Ag2WSe4 [No. 121] by r2SCAN+rVV10 → formation energy -0.23 eV atom⁻¹
Sr16ErSc15O40 [No. 8] by HSE06 (remark: 4f levels left out) → theoretical Eg^dir 5.44 eV, theoretical band gap including spin-orbit coupling 5.34 eV
ordered CdTe0.2Se0.8 [No. 82], (121)-oriented surface by r2SCAN+rVV10 → surface energy σ 0.58 J/m²
BaSiN2 [No. 64], neutral Si-site vacancy, silicon-rich environment by r2SCAN → E_f 8.85 eV
MgGaAlO4 [P4122], ion: H, by: interstitial, directions: 3 by a search for hops corrected in HSE06 (with a learned potential, which alone relaxed some or all structures) → HSE06 hydrogen interstitial migration energy for three-dimensional diffusion 0.249 eV
Pd7Au5 [No. 12], interstitial H atom by r2SCAN → Eb of one added H atom 0.21 eV, volume occupied by a single inserted H atom 3.6 Å3, change in the cell's net magnetic moment due to a single hydrogen interstitial 0.00 Bohr magnetons
Ta2MoRe [No. 225], (110)-oriented surface by the study of adsorption in HSE06+D4 (starting from r2SCAN's structures) → HSE06-D4 Ead of H -1.25 eV
monoclinic nickel(II) tungstate, neutral O-site vacancy by r2SCAN+U → M_tot(with vacancy) − M_tot(pristine) 0.00 Bohr magnetons
Pb27CrSn8Te36 [No. 38] by r2SCAN+rVV10 → formation energy -0.42 eV atom⁻¹
platinum, (210)-oriented surface by r2SCAN → electron work function 5.46 eV [expt.: work function 5.1 eV (single crystal, (210) face)]
Sc3ZrON3 [No. 217], ISPIN = 1 by r2SCAN → formation energy -2.39 eV atom⁻¹
Y5S6 [No. 12] by r2SCAN → formation energy -2.37 eV atom⁻¹
MgTa2N3 [No. 193], (11-20)-oriented surface by LDA → electron work function 3.73 eV
YTiNi [No. 129] by revTPSS → cell volume per atom 19.0 Å^3/atom
CuPtAsS2 [Cmc21], neutral S vacancy, S-rich by r2SCAN → E_f 2.13 eV
ordered In0.5Al0.5N [No. 33] by G0W0 from r2SCAN → theoretical G0W0 band gap 3.07 eV [expt.: In0.5Al0.5N (alloy, wurtzite, P63mc): optical gap 2.56 eV (film, sputtered on sapphire, degenerate n-type 10^20-10^21 cm-3, Burstein-Moss shifted)]